1. diamond cubic Si, V_Si-Cl_i associate, spin magnetic moments of 0 and 1 μB in charge states +1 and 0, respectively: HSE06 (remark: may be a broken-symmetry spin state; other motions may carry the capture; such barriers missed their lab check, and real ones can be far lower) Marcus barrier height for electron trapping at the defect with charge +1 0.12 eV